Computed values

compound	symmetry	system	functional	remark	result
Cs2Mn3Te4	Ibam	-	PBEsol+DMFT	not the ground state	largest long-lived d-shell local moment in the paramagnetic state 4.810 Bohr magnetons; largest instantaneous d-shell magnetic moment 4.830 Bohr magnetons
FeB4	P63/mmc	(10-10) surface, 9.9 Å film	PBEsol+DMFT	-	largest long-lived d-shell local moment in the paramagnetic state 1.073 Bohr magnetons; largest instantaneous d-shell magnetic moment 1.989 Bohr magnetons; quasiparticle mass enhancement 1.808
infinite-layer CuO2Sr	-	-	PBEsol+DMFT	-	largest long-lived d-shell local moment in the paramagnetic state 0.164 Bohr magnetons; largest instantaneous d-shell magnetic moment 0.750 Bohr magnetons
Mg5MnS6	C2/m	neutral vacancy on the Mg sublattice (site 2 of 3), supercell size: 36 atoms	PBEsol+DMFT	-	largest long-lived d-shell local moment in the paramagnetic state 4.793 Bohr magnetons; largest instantaneous d-shell magnetic moment 4.814 Bohr magnetons
CoInRhTi	I-4m2	neutral Rh-on-Ti antisite defect, supercell size: 32 atoms	PBEsol+DMFT	-	largest long-lived d-shell local moment in the paramagnetic state 0.889 Bohr magnetons; largest instantaneous d-shell magnetic moment 1.596 Bohr magnetons
CoIr2Ni	P4/mmm	-	PBEsol+DMFT	-	largest long-lived d-shell local moment in the paramagnetic state 0.694 Bohr magnetons; largest instantaneous d-shell magnetic moment 1.603 Bohr magnetons; quasiparticle mass enhancement 1.552
Fe7Ni6Pt	P4/mmm	Mn substituting for Fe (site 1 of 4), 14.3% Mn-doped	PBEsol+DMFT	-	largest long-lived d-shell local moment in the paramagnetic state 2.833 Bohr magnetons; largest instantaneous d-shell magnetic moment 3.186 Bohr magnetons
YNbAsO	P4/nmm	-	PBEsol+DMFT	-	largest long-lived d-shell local moment in the paramagnetic state 0.174 Bohr magnetons; largest instantaneous d-shell magnetic moment 1.727 Bohr magnetons
rhombohedral GeTe	-	Cr substituting for Ge, 3.7% Cr-doped	PBEsol+DMFT	-	largest long-lived d-shell local moment in the paramagnetic state 4.415 Bohr magnetons; largest instantaneous d-shell magnetic moment 4.487 Bohr magnetons
CoIr	P-6m2	-	PBEsol+DMFT	-	largest long-lived d-shell local moment in the paramagnetic state 0.747 Bohr magnetons; largest instantaneous d-shell magnetic moment 1.645 Bohr magnetons; quasiparticle mass enhancement 1.932
HfZrRuCo	F-43m	(110) surface, 6.7 Å film	PBEsol+DMFT	-	largest long-lived d-shell local moment in the paramagnetic state 0.443 Bohr magnetons; largest instantaneous d-shell magnetic moment 1.518 Bohr magnetons; quasiparticle mass enhancement 1.273
GeS2	P42/nmc	V substituting for Ge, 1 in 8	PBEsol+DMFT	-	largest long-lived d-shell local moment in the paramagnetic state 1.037 Bohr magnetons; largest instantaneous d-shell magnetic moment 1.856 Bohr magnetons
Ni7Rh	Fm-3m	-	PBEsol+DMFT	-	largest long-lived d-shell local moment in the paramagnetic state 0.402 Bohr magnetons; largest instantaneous d-shell magnetic moment 1.229 Bohr magnetons
(11-20)-oriented Co2FeNi4 surface	R3m	slab thickness = 3.7 Å	PBEsol+DMFT	-	largest long-lived d-shell local moment in the paramagnetic state 2.712 Bohr magnetons; largest instantaneous d-shell magnetic moment 2.875 Bohr magnetons
Ni9SbZn2	P4/mmm	-	PBEsol+DMFT	-	largest long-lived d-shell local moment in the paramagnetic state 0.288 Bohr magnetons; largest instantaneous d-shell magnetic moment 1.010 Bohr magnetons
As2Hf6Mn	P-62m	-	PBEsol+DMFT	-	largest long-lived d-shell local moment in the paramagnetic state 0.547 Bohr magnetons; largest instantaneous d-shell magnetic moment 1.986 Bohr magnetons; quasiparticle mass enhancement 1.167
HfCo4As2	P42/mnm	(100) surface, 3.5 Å film	PBEsol+DMFT	-	largest long-lived d-shell local moment in the paramagnetic state 1.065 Bohr magnetons; largest instantaneous d-shell magnetic moment 1.673 Bohr magnetons; quasiparticle mass enhancement 2.584
CrN4Ti3	Pmmm	W substituting for Ti (site 2 of 2), on 1 of 12 sublattice sites	PBEsol+DMFT	-	largest long-lived d-shell local moment in the paramagnetic state 2.446 Bohr magnetons; largest instantaneous d-shell magnetic moment 2.786 Bohr magnetons
Ni2S3Se	P-3m1	2D sheet, layer number N = 1	PBEsol+DMFT	-	largest long-lived d-shell local moment in the paramagnetic state 0.041 Bohr magnetons; largest instantaneous d-shell magnetic moment 1.108 Bohr magnetons
BaPdCuSb2	P4/nmm	-	PBEsol+DMFT	-	largest long-lived d-shell local moment in the paramagnetic state 0.009 Bohr magnetons; largest instantaneous d-shell magnetic moment 0.674 Bohr magnetons; quasiparticle mass enhancement 1.007
NiPdSb4	P21/c	-	PBEsol+DMFT	-	largest long-lived d-shell local moment in the paramagnetic state 0.027 Bohr magnetons; largest instantaneous d-shell magnetic moment 0.995 Bohr magnetons; quasiparticle mass enhancement 1.046
Cr3N2	-	(0001) slab, approximately 7 Å thick, with C on the outermost N sites	PBEsol+DMFT	-	largest long-lived d-shell local moment in the paramagnetic state 0.554 Bohr magnetons; largest instantaneous d-shell magnetic moment 2.036 Bohr magnetons; quasiparticle mass enhancement 1.548
(110)-oriented CoGe2Ir surface	P4/mmm	slab thickness = 6.2 Å	PBEsol+DMFT	-	largest long-lived d-shell local moment in the paramagnetic state 0.416 Bohr magnetons; largest instantaneous d-shell magnetic moment 1.438 Bohr magnetons; quasiparticle mass enhancement 1.415
CoFe6Mn	I4/mmm	neutral vacancy on the Co sublattice, supercell size: 32 atoms	PBEsol+DMFT	-	largest long-lived d-shell local moment in the paramagnetic state 2.965 Bohr magnetons; largest instantaneous d-shell magnetic moment 3.303 Bohr magnetons